- tetragonal GdNi₂B₂ in I4/mmm: r2SCAN meta-GGA magnetic moment 1.6 μB/atom
- monoclinic CuNi₄O₅ in C2/m: r2SCAN+rVV10 formation energy -1.1 eV/atom
- MnAlO3 in Pna21: r2SCAN meta-GGA formation energy -2.6 eV/atom
- Tl3BiTe3 in Cc: r2SCAN+rVV10 volume 34 Å³/atom
- ScMoI2Br4 in Pmma: r2SCAN+rVV10 density 4.52 g/cm³, energy above competing phases 36 meV/atom, cohesive energy 3.57 eV/atom
- L21 Co₂TaSi: r2SCAN meta-GGA largest atomic moment 1.41 μB, magnetisation 0.68 T, size of the spin polarisation at Fermi level 65 %, lead of parallel spins over the best other order 7 meV per magnetic atom
- LuY4Ag2Au3 in R-3m: r2SCAN meta-GGA formation energy -0.7 eV/atom
- KI3 in Pnma: HSE06 hybrid DFT calculated least direct gap 2.61 eV